Calculated properties

La4AsTe3 [Cmmm] was studied in PET-MAD-S 1.6 (machine-learned potential), where its formation energy equals -1.89 eV/atom. SnZrO3 [Amm2] was studied in PBEsol, where its lowest optical phonon at the zone centre (negative if imaginary) equals -141.7 cm⁻¹.